{"compound": "RhCp(CO)2 adsorbed on Rh(111) precovered with 10.2 O per nm²", "system": "slab area 1.57 × 10⁻¹⁴ cm² per cell", "method": "optB88-vdW//rev-vdW-DF2", "remark": "the same calculation in rev-vdW-DF2 missed its lab check on clean surfaces", "adsorption energy (negative if bound) [eV]": -2.33}
{"compound": "CF2 on hydroxylated rutile SnO2(110) (4.7 terminal OH, 4.7 bridging OH per nm²)", "system": "adsorbed without dissociation, 0.78/nm²", "method": "r2SCAN+rVV10", "remark": "not checked against measurements; depends on the slab's thickness; at best metastable, as a reacted form is lower in r2SCAN+rVV10; a bond of the surface opens", "adsorption energy (negative if bound) [eV]": -1.69}
{"compound": "Zn(C2H5)F(ads) on Mo(110)", "method": "r2SCAN+rVV10//rev-vdW-DF2", "remark": "the same calculation in rev-vdW-DF2 missed its lab check; some starts fell apart, so it may be short-lived", "adsorption energy (negative if bound) [eV]": -2.20, "formation energy (against Zn(s), CH4(g), HF(g) and H2(g)) [eV]": -0.10}
{"compound": "HfCl4 adsorbed on Pt(111), with a quarter layer of O in fcc hollows (2×2)", "system": "coverage 0.94 per nm², intact", "method": "r2SCAN+rVV10", "remark": "not checked against measurements; a bond of the surface opens", "adsorption energy (negative if bound) [eV]": -2.08}
{"compound": "SiCl3CH2CHCH2(ads) on NiSi(111) with Ni/Si termination", "method": "optB88-vdW//rev-vdW-DF2", "remark": "the same calculation in rev-vdW-DF2 missed its lab check", "adsorption energy (negative if bound) [eV]": -1.87, "formation energy (against CH4(g), SiH4(g), HCl(g) and H2(g)) [eV]": -1.56}
{"compound": "SiMe3Cl adsorbed on hydroxylated α-Al2O3(0001), with 15.3 bridging OH per nm²", "system": "adsorbed without dissociation, 0.73/nm²", "method": "ωB97M-V//r2SCAN+rVV10", "remark": "not checked against measurements", "adsorption energy (negative if bound) [eV]": -0.57}
{"compound": "Ru(EtCp)2 adsorbed on fluorinated β-Ga2O3(010), with 2.9 terminal F and 8.7 bridging F per nm²", "system": "adsorbed without dissociation, 0.73/nm²", "method": "ωB97M-V//r2SCAN+rVV10", "remark": "not checked against measurements; the surface is metastable, as it has a lower form; a bond of the surface opens", "adsorption energy (negative if bound) [eV]": -1.79}
{"compound": "SiCl4 on the fluorinated (111) surface of bixbyite Y2O3 carrying 3.1 bridging F atoms per nm²", "system": "adsorbed without dissociation, 0.52/nm²", "method": "HSE06-D3//r2SCAN+rVV10", "remark": "not checked against measurements; at best metastable, as a reacted form is lower in r2SCAN+rVV10", "adsorption energy (negative if bound) [eV]": -1.93}